First-principles data

Q: What does r2SCAN+U give for SrAg₂MnV₂O₈ (space group C2/c, #15)?
A: The ⟨q_Bader⟩(Ag) is 0.69 e, the ⟨q_Bader⟩(Sr) is 1.68 e, the ⟨q_Bader⟩(Mn) is 1.63 e, the ⟨q_Bader⟩(V) is 2.25 e and the ⟨q_Bader⟩(O) is -1.15 e.

Task: estimate the r²SCAN result for gallium chromium vanadium selenide (GaCr₃VSe₈) (space group R3m, #160).
Answer: total magnetic moment per atom 0.77 Bohr magnetons per atom

Q: What does r2SCAN+rVV10 give for silver indium aluminum telluride (AgIn₄AlTe₈) (space group P-42m, #111)?
A: The energy separation ΔE to the next valence band is 0.00 eV.

Task: estimate the r²SCAN result for vanadium aluminum carbide (V₄AlC₂) (space group Cmcm, #63).
Answer: V 3d partial density of states at the Fermi level per eV per V atom 0.88, Al 3p partial density of states at the Fermi level per eV per Al atom 0.10 and C 2p partial density of states at the Fermi level per eV per C atom 0.050

Task: estimate the r²SCAN result for Sc₂Mg₃In intermetallic (space group Fmmm, #69).
Answer: volume dependence of the magnetic moment, ∂ln m/∂ln V -0.01 and hydrostatic bulk modulus 53.8 GPa

Q: What does r²SCAN give for BaCaPd2Zn2 (space group P-3m1)?
A: The EFG Vzz (Ba) is -10.9 ×10²¹ V/m², the asymmetry parameter of the electric field gradient at Ba is 0.00, the Ba quadrupolar coupling constant CQ (absolute value) is 62.3 MHz, the highest NQR transition frequency for Ba is 31.2 MHz, the EFG Vzz (Ca) is 0.08 ×10²¹ V/m² and the asymmetry parameter of the electric field gradient at Ca is 0.00.

Task: estimate the r2SCAN+rVV10 result for GaSiSe (space group R-3m, #166).
Answer: modulus of rigidity (G) 25.8 GPa, E 63.8 GPa, Poisson's ratio ν 0.24, mass density 4.22 g/cm³, hydrostatic bulk modulus 34.9 GPa and universal anisotropy 2.4

Task: estimate the r2SCAN+rVV10 result for Tl2CaBr4 (space group Pbam).
Answer: ΔHf -1.53 eV per atom

Q: What does r2SCAN+rVV10 give for La₆As₃P₂O (space group C2/m, #12)?
A: The density of states at the Fermi level is 0.20 per eV per atom.

Q: What does r²SCAN give for Sr₂Mg₁₆Ag intermetallic (space group R3m, #160)?
A: The ⟨q_Bader⟩(Sr) is 1.29 e and the ⟨q_Bader⟩(Ag) is -1.91 e.

Task: estimate the r2SCAN+U result for ZnCrO(AsO₄) (space group Pnma, #62).
Answer: shortest As–O distance 1.66 Å, shortest Zn–O distance 1.88 Å and shortest Cr–O distance 1.96 Å

Q: What does r²SCAN give for LaB2C2 (space group I4/mcm)?
A: The ΔHf is -0.52 eV per atom.